Calculated properties

compound; symmetry; system; functional; remark; result
amorphous 2:3:1 indium-gallium-zinc oxide; -; "O atom (bonded to 3 Ga; 3.15 Å from the defect) at an O vacancy (charge 0; the missing O was bonded to 2 In and 2 Ga; nearest metals Ga at 1.6 Å, In at 2.0 Å, In at 2.2 Å, Ga at 2.2 Å and Zn at 3.5 Å)"; r2SCAN; "such values missed their lab check; a learned potential made the glass"; "¹⁷O NMR quadrupolar coupling parameter C_Q 5.29 MHz; η (EFG) 0.53"
gas-phase abstraction channel Co(tmeda)Cl2 + Cl → Co(CH3N(CH3)CH2CHN(CH3)CH3)Cl2 + HCl; -; tmeda: tetramethylethylenediamine; r2SCAN-D4 on a saddle from the learned potential OrbMol-v2; "not checked against measurements; DFT didn't confirm this saddle"; E(TS) − E(separated reactants), triplet path -61.5 kJ/mol
cubic BAs; F-43m; Be–vacancy complex (Be_B–Va_B), in its lowest form at each charge; r2SCAN; "the spin is unsure; the pair may not be bound; not checked against measurements"; "E(-1/-2) - E_VBM 0.85 eV; pressure coefficient of ε(-1/-2) − E_V -3 meV/GPa; linear pressure coefficient of E_CBM − ε(-1/-2) -4 meV/GPa"
initially bare Mo(100), then modified (added F: 2.5 per nm²); -; recoil ejection of MoF from the surface, kick along the outward normal to the group MoF as a whole with ligands that it shared with its neighbours, which has 9 Mo-Mo and 1 F-Mo bonds to the surface and whose Mo lies 1.67 Å below the highest atom, 0.79 nm² cell at 0 K, one trajectory after a recoil of 7.908 eV; r2SCAN molecular dynamics; -; "force on MoF at 15.34 fs (positive back toward the surface) 3.90 eV/Å; force on MoF at 31.86 fs (positive back toward the surface) 2.89 eV/Å; force on MoF at 50.37 fs (positive back toward the surface) 2.25 eV/Å; force on MoF at 73.57 fs (positive back toward the surface) 1.79 eV/Å; force on MoF at 96.45 fs (positive back toward the surface) 1.51 eV/Å; force on MoF at 128.17 fs (positive back toward the surface) 1.16 eV/Å"
thermal atomic layer deposition of nickel on Ni(111) with nickel acetylacetonate (Ni(acac)2) followed by O2 and then CH3OH; -; doses: 10 Pa for 2 s then 100 Pa for 10 s then 100 Pa for 10 s, with 5 s purges, acac: acetylacetonate; a mean-field microkinetic model on rev-vdW-DF2 (worse than guessing on published processes); "this model missed its lab check; may miss an oxide, with no Hubbard U; the model has no sink for the precursor's carbon, so any that stays limits growth; saturation is unsure, as dense layers rebuild the surface; no growth of Ni, with solid NiO favoured; that may be false, as this functional puts deposition too far uphill"; net Ni growth per cycle at 100 °C 0.00 atoms/nm²
polar orthorhombic (Pca21) HfO2 with Tb on 12.5% of the cation sites and compensating vacancies on 3.12% of the O sites; -; stress-free, one quasi-random Hf28Tb4O62 cell, uniform polarization reversal through the tetragonal structure; r2SCAN; not checked against measurements; "transition-state energy for polarization switching, relative to the initial polar state 44.1 meV per formula unit; energy difference between the reversed and initial states at fixed dopant positions 38.6 meV per formula unit; spontaneous polarisation along c, taken as half the switched charge 36.3 μC/cm2"
ZrO2 (T phase, P42/nmc symmetry); -; clamped to the polar phase's (101) plane at +1% biaxial strain, in its own lowest orientation; HSE06 on r2SCAN+rVV10 geometries; the same calculation in r2SCAN+rVV10 missed its lab check; relative energy with respect to the ferroelectric Pca2_1 film 28.8 meV per formula unit
ZB InP; -; Be–Se complex (Be_In–Se_P), charge 0, C3v symmetry; HSE06 at r2SCAN's lattice; -; average distance between the defect Be and its 3 neighbouring P atoms in a supercell of 64 lattice sites sampled at a single k-point 2.233 Å